Calculated properties

Formula & Symmetry & System & Functional & Remark & Mass-weighted displacement ΔQ between the charge states (+5/+4) [amu^½ Å] & Largest displacement of an atom between the charge states (+5/+4) [Å] \\
\hline
alpha-Al2O3 & R-3c & As on O's site, net spin 0 μB at charge +5 and 1 μB at charge +4 & DFT-r2SCAN & it has rearranged away from the named sites; an unsure charge correction & 1.67 & 0.14 \\